Computed values

According to transition-state theory on HSE06-D3(BJ)//r2SCAN+rVV10, the reaction MoOCl4 → MoOCl2* + Cl* + Cl* (in which further bonds part too, opening one of the surface's Si-O bonds) on a-SiO2 in the dried state (surface concentration of free OH: 1.4/nm²) with Si sites that are strained and exposed (1.45 nm² cell, gas at 10 Pa) (remark: r2SCAN+rVV10 missed its lab check on sticking probabilities; a lower path may exist; one patch of a glass that a learned potential made; other bonds change too; the slab has a lower form; with estimated vibrations) has a base-10 logarithm of the per-site net rate in s⁻¹ at 150 °C, assuming no competing reactions of 4.2, a base-10 logarithm of the per-site net rate in s⁻¹ at 250 °C, assuming no competing reactions of 4.2, a base-10 logarithm of the per-site net rate in s⁻¹ at 350 °C, assuming no competing reactions of 4.1 and a base-10 logarithm of the per-site net rate in s⁻¹ at 450 °C, assuming no competing reactions of 4.0.